Calculated properties

* Nb2TiMoC4 in I-4m2, molybdenum-site iron, 1 out of 4: DFT-PBEsol ΔE_sub 2.1 eV
* Y6PdNi in Pmc21, Ti substituting for Y (site 2 of 4), 1 in 24: DFT-PBEsol (remark: doubtful) ΔE_sub 1.1 eV
* Sc3GeN2 in P63/mmc, As substituting for N, 1 in 12: DFT (LDA) (remark: doubtful: it includes the strain energy of another functional's geometry) ΔE_sub 4.1 eV
* VTe2 in P-3m1, Mn substituting for V, 1 in 9: DFT-HSE06 (remark: doubtful: it includes the strain energy of another functional's geometry) ΔE_sub 0.6 eV